First-principles data

hexagonal La2O3, Y_La-H_i associate, charge state +1
functional: r2SCAN
remark: such values missed their lab check, which had only other elements
initial-state La 3d binding-energy shift from the perfect crystal (one atom 3.3 Å from the defect's centre, the lower in value of 2 sorts there): 0.07 eV
initial-state La 3d binding-energy shift from the perfect crystal (one atom 3.3 Å from the defect's centre, the higher in value of 2 sorts there): 0.17 eV
initial-state La 3d binding-energy shift from the perfect crystal (one atom 3.4 Å from the defect's centre): 0.13 eV
initial-state La 3d binding-energy shift from the perfect crystal (one atom 3.5 Å from the defect's centre): 0.13 eV
initial-state La 3d binding-energy shift from the perfect crystal (one atom 3.7 Å from the defect's centre): 0.33 eV
initial-state La 3d binding-energy shift from the perfect crystal (one atom 4.1 Å from the defect's centre): 0.17 eV